Compound  Method  Remark  Hopping rate per path along the step edge, at its foot, at 25 °C [s⁻¹]  Hopping rate per path along the step edge, at its foot, at 100 °C [s⁻¹]  Hopping rate per path along the step edge, at its foot, at 250 °C [s⁻¹]  Hopping rate per path along the step edge, at its foot, at 400 °C [s⁻¹]
a single Cu adatom at a close-packed step, with Ru in every second site of its edge, of Cu(100)  transition-state theory on r²SCAN+rVV10 with PBEsol's prefactor  this method missed its lab check on barriers; the added element's arrangement is assumed  2e+07  2.3e+08  3.7e+09  1.7e+10